We ran HSE06 on a Si dangling bond (back-bonded to one Ge, one O and one Si) with added S near the interface between HfO₂/SiO₂ and Si₀.₇₅Ge₀.₂₅(001) strained to the Si lattice (distance into Si₀.₇₅Ge₀.₂₅ from interface 1: 0.6 Å (upper (001) face of Si₀.₇₅Ge₀.₂₅, SiO₂ overlayer)) (remark: one site in one model; the site was built around H, so may be tight; a lower structure may be missing; the passivant also bonds to other atoms; the defect moves or rebonds away from this site; not checked against measurements) and found that its sulfur binding energy (positive when bound, relative to the free atom) for a charge-conserving reaction at q = +1 is 3.56 eV and its binding energy (BE) relative to gas-phase atomic S (EF − E_VBM = 0 in Si₀.₇₅Ge₀.₂₅, positive means bound) is 3.56 eV. We ran HSE06 on a Si dangling bond (backed by three N) with added S near the interface of SiO2 on Si3N4 (2.0 Å deep in a-Si₃N₄, measured from interface 1) (remark: one site in one model; the site was built around H, so may be tight; a lower structure may be missing; not checked against measurements) and found that its sulfur binding energy (positive when bound, relative to the free atom) for a charge-conserving reaction at q = 0 is 3.71 eV, its sulfur binding energy (positive when bound, relative to the free atom) for a charge-conserving reaction at q = -1 is 4.99 eV, its S binding energy with EF at midgap of a-Si₃N₄ (free-atom reference, positive = bound) is 4.43 eV and its dissociation energy for release of a free S atom, EF = E_CBM of a-Si₃N₄ is 4.99 eV. When O vacancy with added S near the amorphous SiO₂/amorphous InGaZnO₄ interface (0.8 Å deep in a-InGaZnO₄, measured from interface 1) is calculated with r2SCAN (remark: one site in one model; a lower structure may be missing; includes a wider rearrangement of the stack; an unsure charge correction; not checked against measurements), the S binding energy with EF at the valence band edge of a-InGaZnO₄ (free-atom reference, positive = bound) is 3.99 eV and the S binding energy with EF at midgap of a-InGaZnO₄ (free-atom reference, positive = bound) is 2.48 eV. When O vacancy with added S near the amorphous HfO₂/amorphous In₂O₃ interface (0.6 Å deep in a-In₂O₃, measured from interface 1) is calculated with HSE06 (remark: one site in one model; not checked against measurements), the sulfur binding energy (positive when bound, relative to the free atom) for a charge-conserving reaction at q = 0 is 3.22 eV. We ran HISS on O vacancy with added S near the amorphous Al₂O₃/amorphous InGaZnO₄ interface (2.0 Å deep in a-Al₂O₃, measured from interface 1) (remark: one site in one model; not checked against measurements) and found that its sulfur binding energy (positive when bound, relative to the free atom) for a charge-conserving reaction at q = +1 is 2.95 eV and its sulfur binding energy (positive when bound, relative to the free atom) for a charge-conserving reaction at q = 0 is 4.27 eV. We ran r2SCAN on an O vacancy with added S near the interface of amorphous HfO2 on amorphous InGaZn4O7 (0.2 Å into the amorphous HfO2 from interface 1) (remark: one site in one model; not checked against measurements) and found that its sulfur binding energy (positive when bound, relative to the free atom) for a charge-conserving reaction at q = 0 is 5.70 eV. We ran r2SCAN on O vacancy with added S near the amorphous HfO₂/amorphous InGaZnO₄ interface (0.8 Å deep in a-InGaZnO₄, measured from interface 1) (remark: one site in one model; includes a wider rearrangement of the stack; not checked against measurements) and found that its sulfur binding energy (positive when bound, relative to the free atom) for a charge-conserving reaction at q = +1 is 4.02 eV and its sulfur binding energy (positive when bound, relative to the free atom) for a charge-conserving reaction at q = 0 is 4.47 eV. We ran HSE06 on an O vacancy with added S near the interface of amorphous Al2O3 on amorphous InGa3Zn2O8 (0.3 Å into the amorphous InGa3Zn2O8 from interface 1) (remark: one site in one model; not checked against measurements) and found that its sulfur binding energy (positive when bound, relative to the free atom) for a charge-conserving reaction at q = 0 is 3.55 eV. We ran r2SCAN on O vacancy with added S near the amorphous Al₂O₃/amorphous In₃GaZn₂O₈ interface (0.4 Å deep in a-Al₂O₃, measured from interface 1) (remark: one site in one model; a lower structure may be missing; not checked against measurements) and found that its sulfur binding energy (positive when bound, relative to the free atom) for a charge-conserving reaction at q = +2 is 1.07 eV, its S binding energy with EF at midgap of a-In₃GaZn₂O₈ (free-atom reference, positive = bound) is 1.07 eV and its dissociation energy for release of a free S atom, EF = E_CBM of a-In₃GaZn₂O₈ is 1.71 eV. When O vacancy with added S near the amorphous Al₂O₃/amorphous InGaZn₄O₇ interface (0.1 Å deep in a-Al₂O₃, measured from interface 1) is calculated with HISS (remark: one site in one model; includes a wider rearrangement of the stack; not checked against measurements), the sulfur binding energy (positive when bound, relative to the free atom) for a charge-conserving reaction at q = 0 is 5.07 eV and the dissociation energy for release of a free S atom, EF = E_CBM of a-InGaZn₄O₇ is 5.07 eV. We ran HISS on a vacant O site with sulfur introduced, located close to where amorphous Al₂O₃ meets the (001) face of bixbyite In₂O₃ (in bixbyite In₂O₃, 0.0 Å from interface 1) (remark: one site in one model; not checked against measurements) and found that its sulfur binding energy (positive when bound, relative to the free atom) for a charge-conserving reaction at q = 0 is 5.20 eV, its binding energy relative to an isolated S atom (positive when bound) with the Fermi level at the valence band maximum of bixbyite In₂O₃ is -0.63 eV, its BE w.r.t. free S atom (positive = bound, midgap EF in bixbyite In₂O₃) is 2.92 eV and its binding energy relative to an isolated S atom with the Fermi level at the conduction band minimum of bixbyite In₂O₃ (positive = bound) is 5.20 eV.